Simulation summary

gas-phase dissociation SbCl3(thf)⁻ (in loosely held pieces) → SbCl2(thf) + Cl⁻, thf: tetrahydrofuran | ωB97M-V//ωB97X-D3(BJ) (remark: not checked against measurements) | dissociation energy at 0 K 1.56 eV
gas-phase dissociation BCl2(iPr-amd)⁺ → BCl(iPr-amd) + Cl⁺, iPr-amd: N,N'-diisopropylacetamidinato | ωB97M-V//ωB97X-D3(BJ) (remark: not checked against measurements) | dissociation energy at 0 K 9.45 eV
gas-phase dissociation Ti(NHMe)(NMe2)3⁺ → Ti(NHMe)(NMe2)2⁺ + NMe2 | ωB97M-V//ωB97X-D3(BJ) (remark: not checked against measurements) | dissociation energy at 0 K 2.23 eV
gas-phase dissociation GaH2(hmds)⁻ → GaH(hmds)⁻ + H, hmds: bis(trimethylsilyl)amido | ωB97M-V//ωB97X-D3(BJ) (remark: not checked against measurements) | dissociation energy at 0 K 2.07 eV
gas-phase dissociation Pd(OH)(hfac)⁻ → Pd(OH) + hfac⁻, hfac: hexafluoroacetylacetonato | ωB97M-V//ωB97X-D3(BJ) (remark: not checked against measurements) | dissociation energy at 0 K 1.74 eV
gas-phase dissociation AsMe2(tBu)⁺ → AsMe(tBu) + CH3⁺ | ωB97M-V//ωB97X-D3(BJ) (remark: not checked against measurements) | dissociation energy at 0 K 4.84 eV
gas-phase dissociation Ir(iPr-amd)(C2H4)⁺ → Ir(iPr-amd) + C2H4⁺, iPr-amd: N,N'-diisopropylacetamidinato | ωB97M-V//ωB97X-D3(BJ) (remark: not checked against measurements) | dissociation energy at 0 K 6.69 eV
the gas-phase dissociation AsMe2(SiMe3)⁺ → AsMe(SiMe3) + CH3⁺ | ωB97M-V//ωB97X-D3(BJ) (remark: not checked against measurements) | dissociation energy at 0 K 5.11 eV
gas-phase dissociation SbH(iPr)2⁻ → SbH(iPr) + iPr⁻ | ωB97M-V//ωB97X-D3(BJ) (remark: not checked against measurements; the ion is at best metastable) | dissociation energy at 0 K 1.77 eV
gas-phase dissociation Se(NH2)(OtBu)⁻ → Se(NH2) + OtBu⁻ | ωB97M-V//ωB97X-D3(BJ) (remark: not checked against measurements) | dissociation energy at 0 K 0.71 eV
removal of a neutral CO fragment from Cr(C6H6)(CO)3⁺ in vacuum to leave Cr(C6H6)(CO)2⁺ | ωB97M-V//ωB97X-D3(BJ) (remark: not checked against measurements; far from the other functionals; the double hybrid and the other functionals disagree) | dissociation energy at 0 K 0.98 eV
gas-phase dissociation LaCp2(SH)⁻ → LaCp(SH) + Cp⁻ | ωB97M-V//ωB97X-D3(BJ) (remark: not checked against measurements) | dissociation energy at 0 K 3.29 eV
gas-phase dissociation Hf(NiPr2)(OMe)3⁻ → Hf(NiPr2)(OMe)2⁻ + OCH3 | ωB97M-V//ωB97X-D3(BJ) (remark: not checked against measurements; the ion is at best metastable) | dissociation energy at 0 K 4.17 eV
gas-phase dissociation Y(NH2)(NEtMe)2⁻ → Y(NEtMe)2 + NH2⁻ | ωB97M-V//ωB97X-D3(BJ) (remark: not checked against measurements) | dissociation energy at 0 K 3.82 eV
gas-phase dissociation Ni(allyl)(hfac)⁺ (rearranged) → Ni(allyl) + hfac⁺ (rearranged), hfac: hexafluoroacetylacetonato | ωB97M-V//ωB97X-D3(BJ) (remark: not checked against measurements) | dissociation energy at 0 K 6.56 eV
gas-phase dissociation Co(iPr-amd)2⁻ → Co(iPr-amd) + iPr-amd⁻, iPr-amd: N,N'-diisopropylacetamidinato | ωB97M-V//ωB97X-D3(BJ) (remark: not checked against measurements; the double hybrid and the other functionals disagree; the ion is at best metastable) | dissociation energy at 0 K 2.23 eV
the gas-phase dissociation SMe⁺ (rearranged) → CH3⁺ + S, parent molecule: methanethiyl radical | ωB97M-V//ωB97X-D3(BJ) (remark: not checked against measurements) | dissociation energy at 0 K 5.06 eV
gas-phase dissociation Y(iPr-fmd)3⁺ → Y(iPr-fmd)2 + iPr-fmd⁺ (rearranged), iPr-fmd: N,N'-diisopropylformamidinato | ωB97M-V//ωB97X-D3(BJ) (remark: not checked against measurements) | dissociation energy at 0 K 4.23 eV
gas-phase dissociation ZrF(NMe2)⁺ → ZrF + NMe2⁺ (rearranged) | ωB97M-V//ωB97X-D3(BJ) (remark: not checked against measurements; a ground state's spin is unsure) | dissociation energy at 0 K 3.42 eV
gas-phase dissociation Ti(CH2Ph)Cl3⁻ → TiCl3⁻ + CH2Ph | ωB97M-V//ωB97X-D3(BJ) (remark: not checked against measurements) | dissociation energy at 0 K 2.13 eV
gas-phase dissociation InMe2(iPr-amd)⁺ → InMe(iPr-amd) + CH3⁺, iPr-amd: N,N'-diisopropylacetamidinato | ωB97M-V//ωB97X-D3(BJ) (remark: not checked against measurements) | dissociation energy at 0 K 5.54 eV
the gas-phase dissociation Y(OH)(OEt)2⁺ → Y(OEt)2⁺ + OH | ωB97M-V//ωB97X-D3(BJ) (remark: not checked against measurements) | dissociation energy at 0 K 2.06 eV
gas-phase dissociation SbMe2(NEt2)⁺ → SbMe(NEt2) + CH3⁺ | ωB97M-V//ωB97X-D3(BJ) (remark: not checked against measurements) | dissociation energy at 0 K 5.08 eV
the gas-phase dissociation CoCp(C4H6)⁻ (rearranged) → Co(C4H6)⁻ + Cp, ligand: butadiene | ωB97M-V//ωB97X-D3(BJ) (remark: not checked against measurements; the double hybrid and the other functionals disagree; a ground state's spin is unsure; spin-contaminated) | dissociation energy at 0 K 3.57 eV
the gas-phase dissociation WCl4(OiPr)2⁺ → WCl3(OiPr)2 + Cl⁺ | ωB97M-V//ωB97X-D3(BJ) (remark: not checked against measurements; the ion is at best metastable) | dissociation energy at 0 K 6.18 eV
removal of a neutral PF3 fragment from W(PF3)4⁺ in vacuum to leave W(PF3)3⁺ | ωB97M-V//ωB97X-D3(BJ) (remark: not checked against measurements) | dissociation energy at 0 K 1.66 eV
gas-phase dissociation SeMe(NEt2)⁻ (in loosely held pieces) → Se(NEt2) + CH3⁻ | ωB97M-V//ωB97X-D3(BJ) (remark: not checked against measurements) | dissociation energy at 0 K 2.31 eV
gas-phase dissociation Si(NMe2)2(OMe)⁺ → Si(NMe2)(OMe) + NMe2⁺ (rearranged) | ωB97M-V//ωB97X-D3(BJ) (remark: not checked against measurements) | dissociation energy at 0 K 2.31 eV
WF5(NiPr2)⁻(g) → WF5⁻(g) + NiPr2(g) | ωB97M-V//ωB97X-D3(BJ) (remark: not checked against measurements) | dissociation energy at 0 K 3.26 eV
gas-phase dissociation P(SiMe3)Cl2⁻ → PCl2⁻ + SiMe3 | ωB97M-V//ωB97X-D3(BJ) (remark: not checked against measurements) | dissociation energy at 0 K 2.56 eV
the gas-phase dissociation MoCl4(thf)2⁺ → MoCl4(thf) + THF⁺, thf: tetrahydrofuran | ωB97M-V//ωB97X-D3(BJ) (remark: not checked against measurements; far from the other functionals) | dissociation energy at 0 K 2.38 eV
gas-phase dissociation BMe2(OPh)⁺ → BMe(OPh) + CH3⁺ | ωB97M-V//ωB97X-D3(BJ) (remark: not checked against measurements) | dissociation energy at 0 K 5.99 eV